Within LDA, Mn3N2 (I4/mmm, no. 139) (+3% uniaxial strain along [001]) (remark: not the ground state) is found to have a net magnetization of 1.28 Bohr magnetons per atom.
Within r2SCAN, NaLi2Rh3S6 (R-3, no. 148) (+0.8% uniaxial strain along [0001]) is found to have a direction-averaged hole mass m_h (harmonic mean) of 1.342 m_0, a total energy per atom referenced to zero strain of 0.264 meV/atom and a uniaxial stress σ (positive in tension) of 0.638 GPa.
Within r2SCAN, La4PSe3 (I4/mmm, no. 139) is found to have an electronic DOS in a window of about ±0.2 eV centered on the Fermi energy of 0.489 states/eV per atom.
Within HSEsol, dry ice (CO2) (at 1 GPa) (remark: doubtful) is found to have a direction-averaged hole mass m_h (harmonic mean) of 4.197 m_0.